tetragonal TiAu8 in I4/mmm, tetragonal, neutral Au-site vacancy (next to 11 Au and 1 Ti), 27-site supercell by DFT (r2SCAN) => density of states within about 0.4 eV of the Fermi level 0.649 states/eV per atom
Ti2In5 in P4/mbm, Ag substituting for In (site 1 of 2), 1 in 20 by DFT (LDA) => density of states within about 0.4 eV of the Fermi level 0.734 states/eV per atom
monoclinic NiAu2Sn4 in C2/m, monoclinic by DFT (PBEsol) => density of states within about 0.4 eV of the Fermi level 0.433 states/eV per atom
trigonal Co2AgCu2 in P3m1, trigonal, Li dopant on an Ag site (site 2 of 2), Li doping level: 25% by HSE12 => density of states within about 0.4 eV of the Fermi level 0.256 states/eV per atom, spin polarisation near the Fermi level -17.36 %, net spin moment of the cell 16.3 μB, largest spin moment on one atom 2.243 μB
monoclinic Ti5V3C2N2 in Cm, monoclinic, O dopant on a C site (next to 3 Ti and 3 V), sublattice concentration 1/4 by DFT (PBEsol) => density of states within about 0.4 eV of the Fermi level 0.636 states/eV per atom
monoclinic La2Zn2Al3 in P21/m, monoclinic, neutral La-site vacancy (12-fold site), 28-site supercell by DFT (PBEsol) => density of states within about 0.4 eV of the Fermi level 0.681 states/eV per atom
Ca2NbNi3As4 in C222, Pb substituting for As (site 3 of 3), 1 in 12 by hybrid DFT (HSE06) => density of states within about 0.4 eV of the Fermi level 0.339 states/eV per atom
tetragonal Mg4Y5Ag in P4/mmm, tetragonal, neutral Y-site vacancy (site 2 of 3), 40-site supercell by HSE12 => density of states within about 0.4 eV of the Fermi level 0.709 states/eV per atom
Nb2PtPd9 in P4/mmm, neutral Pd vacancy (site 3 of 4), 24-atom cell by HSEsol => density of states within about 0.4 eV of the Fermi level 0.344 states/eV per atom
trigonal TiPt4Se8Te2 in P3m1, trigonal by r2SCAN+D3(BJ) => density of states within about 0.4 eV of the Fermi level 0.344 states/eV per atom, spin polarisation near the Fermi level 13.79 %, largest spin moment on one atom 0.174 μB
trigonal TaW3S3Se5 in P3m1, trigonal by r2SCAN-L => density of states within about 0.4 eV of the Fermi level 0.207 states/eV per atom
Hf3Zr3C2N4 in P3m1, neutral Zr vacancy (site 3 of 3), 36-atom cell by DFT (PBEsol) => density of states within about 0.4 eV of the Fermi level 0.238 states/eV per atom
ScAuIn in P-62m by DFT (r2SCAN) => density of states within about 0.4 eV of the Fermi level 0.355 states/eV per atom
V8Co in I4/mmm, neutral V vacancy (next to 1 Co and 13 V), 27-atom cell by DFT (r2SCAN) => density of states within about 0.4 eV of the Fermi level 1.143 states/eV per atom
trigonal ordered TiMoS3.5Te0.5 in P3m1, trigonal by DFT (r2SCAN) => density of states within about 0.4 eV of the Fermi level 0.300 states/eV per atom, spin polarisation near the Fermi level 25.29 %, largest spin moment on one atom 0.491 μB
tetragonal Ti3Pd5 in P4/mmm, tetragonal by optB88-vdW => density of states within about 0.4 eV of the Fermi level 0.809 states/eV per atom